First-principles data

r²SCAN gives a Ga atom (bonded to 4 O; 3.33 Å from the defect) at interstitial H (charge -1; as H on metal; nearest metals Zn at 1.7 Å, Zn at 1.8 Å, In at 2.2 Å, Zn at 2.5 Å and In at 3.2 Å) in InGaZnO4 with an amorphous structure (remark: such values missed their lab check; a learned potential made the glass; usually not the lowest form at this charge) a ⁷¹Ga C_Q of 17.7 MHz and an asymmetry ηQ of the quadrupole coupling tensor of 0.57.